{"compound": "one N atom on free-standing graphene with a 21.8° tilt boundary of pentagons and heptagons", "method": "r2SCAN+rVV10", "remark": "bonds of the sheet break open; only between two bound sites, not for getting free; leaving the opening costs more", "ΔZPE (transition state minus adsorbed state) for passage through the sheet [eV]": 0.01}
{"compound": "one N atom on free-standing monolayer h-BN with a six-atom pore (one ring) whose 6 edge atoms are each terminated by one H", "method": "r2SCAN+rVV10", "remark": "the atom probably desorbs more easily than it passes; assumes that the spin changes freely; changing places with one of the sheet's atoms may be far easier", "ΔZPE (transition state minus adsorbed state) for passage through the sheet [eV]": -0.07}